Computed values

## interstitial H in non-crystalline Sn-Zn oxide of metal ratio Sn:Zn = 1:2, structure 3, 154 atoms per cell
HSE results
remark: a learned potential made the glass; not checked against measurements; the RPA puts such levels lower in energy
+1/-1 charge-state transition level measured downward from the CBM (each charge at its preferred site, non-hydride configurations excluded at -1): -0.79 eV
thermodynamic (+1/-1) level measured downwards from the conduction band minimum, with the site optimized separately for each charge state: -0.27 eV

## amorphous InGaZnO<sub>4</sub> (quenching rate = 270 K/ps) with one O atom replaced by F, threefold O site in the pristine host, with Ga at 1.80 Å and In at 2.16 and 2.17 Å
HSE06 (relaxed in HSE06) results
remark: a learned potential made the glass; not checked against measurements; one site in one model; one of its charges may have a lower form; includes a lasting rearrangement of the glass
(−/+) thermodynamic transition level below the conduction band edge: -0.40 eV